With LAK ΔSCF on r2SCAN geometries, we obtain for a Ga atom (with a share of the trapped electrons; neighbours O at 1.94, 1.96, 2.02 and 2.02 Å; nearest metal Ga at 2.42 Å; 3.49 Å from the defect) at an O vacancy holding one H (charge -1; as H on metal; the missing O was bonded to 3 Ga; nearest metals Ga at 1.9 Å, Ga at 2.0 Å, Ga at 2.2 Å, Ga at 3.0 Å and Ga at 3.2 Å) in glassy Ga₂O₃ (remark: not checked against measurements; a learned potential made the glass; metals trap two of the electrons; without the cell's charged background, about 0.2 eV higher per unit of positive charge) a core-level Ga 2p binding-energy shift (relative to its element's mean in the defect-free film) of -1.19 eV. Calculations on a Ga atom (neighbours O at 1.88, 1.91, 1.95, 1.96 and 1.98 Å; nearest metal Ga at 2.71 Å) in amorphous Ga-Zn oxide (Ga:Zn = 5:1) (defect-free, quenched sample 3) with r2SCAN ΔSCF (remark: not checked against measurements; a learned potential made the glass) yield a core-level Ga 2p binding-energy shift (relative to its element's mean in the defect-free film) of -0.19 eV.